DFT results

- hydroxylated monoclinic HfO₂(1̄11) surface (2.3 terminal OH/nm², 2.3 bridging OH/nm²), C atom (bonded to 3 H and N; one of 3 alike) of intact adsorbed Hf(NEtMe)4, adsorption density 0.76 nm⁻²: r2SCAN ΔSCF on r2SCAN+rVV10 geometries (remark: not checked against measurements) core-level C 1s binding-energy shift (relative to C bonded to 3 H and N in gaseous Hf(NEtMe)4) -0.51 eV, initial-state part of the C 1s shift (relative to C bonded to 3 H and N in gaseous Hf(NEtMe)4) 0.34 eV, final-state (screening) part of the C 1s shift (relative to C bonded to 3 H and N in gaseous Hf(NEtMe)4) -0.85 eV
- a-Al₂O₃ with an OH site density of 7.2 sites/nm², reaction O-H* + GaMe3 → O-GaMe2* + CH4 (GaMe3 = trimethylgallium), 1.11 nm² supercell: rev-vdW-DF2//r2SCAN+rVV10 (remark: r2SCAN+rVV10 missed its lab check on barriers; one patch of a glass that a learned potential made; the slab has a lower form) transition-state energy (relative to the separated reactants) -0.67 eV
- one Pd atom on a free-standing 1H-MoS₂ monolayer with a top-bottom S vacancy pair at the closest possible separation: RPBE on r2SCAN+rVV10 geometries (remark: the same calculation in r2SCAN+rVV10 missed its lab check) binding energy (at its deepest site, against the free atom, positive if bound) 3.05 eV, energy relative to the free atom (at the transition state for passing through) 1.11 eV, energy relative to an adatom on the pristine sheet (at its deepest site) -1.52 eV, energy relative to an adatom on the pristine sheet (at the transition state for passing through) 2.64 eV
- sinoite (disilicon dinitride oxide), V_{Si}-F_{O} associate, charge -2, spin 1/2, about C1 symmetry, nucleus: N with 3 Si at 1.72 to 1.76 Å, 2.63 Å from the atom with the most spin: r2SCAN on HSE06 geometries quadrupole coupling eQVzz/h of ¹⁴N -2.06 MHz, net spin on the atom (in its Voronoi cell) 0.051 electrons
- wurtzite CoO(0001) with 5.7 bridging OH per nm² (a model of native cobalt oxide), reaction MoCl5 → MoCl4* + Cl* at a full inhibitor layer of acetic acid (bound by AcOH + OH* → C2H3O2* + H2O; 5.7 per nm²), less one molecule per cell,, at a gas pressure of 10 Pa, in a 1.40 nm² simulation cell: transition-state theory on HSE06-D3(BJ)//r2SCAN+rVV10 (remark: not checked against measurements; from a constrained structure, not a true saddle; in the adsorbed product the ligand only bridges to the surface; its electronic state is in doubt; other bonds change too; the rate leaves out the wait in a deeper state, so may be far too fast; the top may be a constrained point on the way into the layer; with estimated vibrations) log10 of the net rate per site in s⁻¹, ignoring competing reactions (250 °C) 1.4, log10 of the net rate per site in s⁻¹, ignoring competing reactions (400 °C) 1.1, log10 of the net rate per site in s⁻¹, ignoring competing reactions (550 °C) 0.9
- bond scission of adsorbed CHCHC that gives CHC* and CH* on Si-terminated MoSi₂(112) with the tetragonal crystal structure: RPBE//rev-vdW-DF2 (remark: not checked against measurements; the surface itself rearranges) reaction energy (each species adsorbed separately) 0.23 eV
- polar Pca2₁ phase of Hf₀.₅Zr₀.₅O₂ with 6.25 cat.% Ga and compensating vacancies on 1.56% of O sites, single-domain (111) epitaxial film at +2% in-plane biaxial strain, single Hf₁₅Zr₁₅Ga₂O₆₃ SQS, 1 ∥ long axis, 3 ∥ polarization defined relative to the fluorite phase: r2SCAN+rVV10 (remark: not checked against measurements) elastic constant C11 261 GPa, elastic constant C22 355 GPa, elastic constant C33 375 GPa, elastic constant C23 114 GPa, elastic constant C13 69 GPa, elastic constant C12 86 GPa
- Ba-doped, O-deficient tetragonal Hf₀.₂₅Zr₀.₇₅O₂ (P42/nmc) with Ba on 6.25% of cation sites and compensating vacancies on 3.12% of O sites, zero external stress, random alloy modelled by one Zr₂₃Hf₇Ba₂O₆₂ SQS: r2SCAN+rVV10 (remark: the tetragonal cell is distorted, and is tetragonal only on average) effective coordination number of Ba 7.7, mean bond length of Ba 2.628 Å, effective coordination number of Zr 6.6, mean bond length of Zr 2.146 Å, effective coordination number of Hf 6.4, mean bond length of Hf 2.132 Å
- the reaction Ti(C6H6)2(g) + 4 SiHCl3(g) → TiSi2(s) + 2 C6H6(g) + 2 SiCl4(g) + 4 HCl(g): optB88-vdW//rev-vdW-DF2 (remark: this method missed its lab check, putting depositions too far uphill) electronic reaction energy 1.82 eV, reaction free energy with each gas at 1 bar (200 °C) 0.11 eV, reaction free energy with each gas at 1 bar (300 °C) -0.24 eV, reaction free energy with each gas at 1 bar (400 °C) -0.58 eV
- CHC(CF)O(ads) → CHC(C)O(ads) + F(ads) on the Cu(111) surface: optB88-vdW//rev-vdW-DF2 (remark: not checked against measurements) reaction energy (each species adsorbed separately) 0.03 eV
- gaseous ScCl3(PH3), name: trichloro(phosphine)scandium: ωB97M-V without VV10//ωB97X-D3(BJ) dipole moment 4.38 D
- gas-phase dissociative ionization e⁻ + AuMe(PMe3) → Au(PMe3) + CH3⁺ + 2 e⁻: B2GP-PLYP-D3(BJ)//ωB97X-D3(BJ) (remark: not checked against measurements) thermochemical threshold energy at 0 K 13.03 eV